- Ra2FeTaO6 [P4/mmm, #123]: PBE+U density 8.72 g/cm³
- Ca2RuH6 [Fm-3m, #225]: HSE06 calculated band gap 3.91 eV
- Au7P10I [P-31m, #162]: PBE density 7.86 g/cm³, energy above competing phases -32 meV/atom, cohesive energy 3.36 eV/atom
- OsSeI [P2_1/c, #14]: optB86b-vdW density 9.67 g/cm³, energy above competing phases 352 meV/atom
- YNi3P2 [P6/mmm, #191]: r2SCAN calculated band gap 0.00 eV
- Y2NbB4N [P6_3/mmc, #194]: r2SCAN bulk modulus 206 GPa
- AlZrGe2N5 [R3m]: r2SCAN net moment 0.00 μB/atom
- Cs2PdBi2 [Cmcm, #63]: HSE06 calculated band gap 0.00 eV
- Ta4CoBe [P4/mcc, #124]: r2SCAN bulk modulus 212 GPa
- NpTcB4 [Cmmm]: r2SCAN volume 10.4 Å³/atom
- Cu2CdCl4 [P-42m, #111]: HSE06 calculated band gap 2.51 eV
- Ag2NiPdF6 [R-3, #148]: r2SCAN+U volume 13.0 Å³/atom